First-principles data

[HSE] MgO (space group Fm-3m), C on O's site, charge +4, C relaxed off the site, like an interstitial beside a vacancy: length of the 5th to 7th shortest C···Mg contacts among Mg atoms neighboring C or its site before relaxation = 3.60 Å, radial force constant for the 5th to 7th shortest C–Mg contacts (counting Mg atoms neighbouring C or its unrelaxed site) = 0.6 eV/Å²